First-principles data

formula & symmetry & case & theory & remark & result \\
\hline
Ru₃Co₇Cu₄ & P3m1, no. 156 & - & OFR2 & doubtful: it includes the strain energy of another functional's geometry & formation energy 0.1 eV atom⁻¹ \\
NbOBr₂ & C2, no. 5 & two-dimensional crystal, thickness of 2 layers & r2SCAN+D3(BJ)-ATM & - & ionization potential (IP) 5.9 eV \\
Mg₆La₂Ge₃ & P6̄2m, no. 189 & - & r2SCAN+SOC & doubtful: it includes the strain energy of another functional's geometry & formation energy -0.5 eV atom⁻¹ \\
TaMoFe₄ & - & (101̄0)-oriented film, around 8 Å in thickness & v2-sregTM & - & total magnetic moment per atom 0.9 μB/atom \\